Calculated properties

Crystal & Space group & Theory & Result \\
\hline
tetragonal Pb4SSe2Te & #115 & PBEsol+U+SOC & softest optical mode frequency at q = 0 (negative if unstable) -27.49 cm-1 \\
In2SeS & Pmn21 & r2SCAN & softest optical mode frequency at q = 0 (negative if unstable) 38.25 cm-1; average κ_L at 300 K 4.637 W m⁻¹ K⁻¹; mean phonon thermal conductivity κ_ph at 300 K, excluding phonon-isotope scattering 4.670 W m⁻¹ K⁻¹ \\